Simulation summary

r2SCAN+rVV10 predicts that the reaction Sc* + 3 F* + 3 CF3COOH(g) → Sc vacancy + Sc(CF3COO)3(g) + 3 HF(g) at a top Sc atom (originally bonded to 5 F) on fivefold site of ScF3(100) (1.62 nm² cell) (remark: this method missed its lab check on which materials etch; includes a rearrangement of the surface; the vacancy's form may be peculiar to r2SCAN+rVV10) has an overall reaction energy per atom removed of 5.02 eV.